DFT results

[DFT (r2SCAN)] Ba₂FeMnO₁₂Sr₂TaW (Cc): maximal altermagnetic spin-splitting energy = 0.40 eV, average altermagnetic spin splitting = 0.121 eV, altermagnetic (AM) stabilisation energy ΔE = min(E_non-AM) − min(E_AM) = 20.3 meV per magnetic atom
[an optimally tuned hybrid (PBE-based)] O₃PRb (Immm): SR exact-exchange weight from optimal tuning = 37.3 %, spatial spread of the Wannier orbital on which the hybrid functional is tuned = 1.75 Å²
[DFT (r2SCAN)] Ir₃NaNd₂O₁₁ (Pn-3) (remark: 4f moments left out): magnetic moment per atom = 0.00 μB/atom
[DFT (r2SCAN)] GaSrTe₄Y (C2/m): magnetic moment per atom = 0.00 μB/atom
[rev-vdW-DF2] P₂RbSn₂ (R-3m): formation energy per atom = -0.28 eV atom⁻¹
[DFT (r2SCAN)] Hf₃MoN₆ (P2₁/c): crystal density = 11.24 g cm⁻³, decomposition energy (negative if stable) = 161 meV per atom, cohesion energy = 6.63 eV atom⁻¹, density of states at the Fermi level = 0.07 per eV per atom
[r²SCAN+U] HfNiO₃ (R-3): magnetic moment per atom = 0.00 μB/atom
[DFT (r2SCAN)] AlBeCuN₄W (I-4): modulus of elasticity in shear = 92 GPa, Young's modulus = 238 GPa
[DFT (r2SCAN)] BOs₃Pa (Pm-3m): incompressibility = 287 GPa
[r²SCAN+rVV10] Mn₂S₄V (C2/m) (remark: the magnetic order is undecided): maximum local moment m_max = 4.21 μ_B, net magnetization = 0.66 T, abs((N_↑ − N_↓)/(N_↑ + N_↓)) at E_F = 67 %
[DFT (r2SCAN)] NiPd₆Sr₂ (R-3m): maximum local moment m_max = 1.00 μ_B, net magnetization = 0.10 T, abs((N_↑ − N_↓)/(N_↑ + N_↓)) at E_F = 15 %, min(E_non-FM) − E_FM = 5 meV per magnetic atom
[DFT (r2SCAN)] AlBiTa₆ (F4₁32): incompressibility = 166 GPa
[DFT (r2SCAN)] SrHfPtAu2 (Pmma): crystal density = 12.95 g cm⁻³, decomposition energy (negative if stable) = 64 meV per atom, cohesion energy = 5.04 eV atom⁻¹, density of states at the Fermi level = 0.42 per eV per atom
[DFT (r2SCAN)] Al₆BeNaNi₄O₁₈ (P2₁/m): modulus of elasticity in shear = 123 GPa, Young's modulus = 305 GPa
[r²SCAN+rVV10] Ge₂SbSn (R-3m): cell volume per atom = 28.5 Å^3/atom
[r²SCAN+rVV10] Ni3GaP3 (Cm): formation energy per atom = -0.36 eV atom⁻¹